First-principles data

compound	space group	case	method	remark	adsorption energy of S by RPBE [eV]
L11 PtCu	-	(01-12) face	RPBE	-	-1.25
Pt4Cu3Au12	R3, no. 146	slab: large	RPBE	−0.81 eV on another face	-1.33
Ag2AuSn	Pmmn	(010) surface, slab: large	RPBE	relaxed again to a volume 11% larger than its try's	-0.09
Ru9Zn7Sb8	Fm-3m	(110) surface	RPBE	-	-1.91